Formula; Symmetry; Case; lab value; Theory; Remark; Result
Sr4AlNbO8; C2/m; -; -; PBE; -; bulk modulus B 121 GPa
trigonal Ca3Mn7BC; P-3m1, trigonal; -; -; PBE; -; ΔH_f 0.18 eV atom⁻¹
orthorhombic S (elemental sulfur); Pmma, orthorhombic; -; S (orthorhombic, Fddd): bulk modulus = 7.7 GPa; LDA; -; bulk modulus B 61 GPa
trigonal NbZr2O6; P-3m1, trigonal; +3.6% biaxial strain in the (0001) plane, other dimensions held; -; r2SCAN; doubtful: the average over energy may be far from the value at the Fermi level itself, and can even change the other way; density of electronic states g(E) within roughly 0.2 eV on either side of the Fermi level 0.755 states/eV per atom
monoclinic W4STe7; Pm, monoclinic; -; -; GLLB-SC; -; electron effective mass m* 0.54 mₑ
Y2ScNbO7; Cm; -2.4% biaxial strain in the (010) plane; -; PBE; -; "longest O bond length in the first coordination shell 2.331 angstrom; out-of-plane strain normal to (010) 3.174 %"
monoclinic RuCo4Si10; C2/m, monoclinic; +1.5% uniaxial strain along [010]; -; r2SCAN; -; volume per atom 13.0 Å³/atom
orthorhombic PbZnAsI; Pmm2, orthorhombic; -; -; TPSS; -; calculated E_g 0.00 eV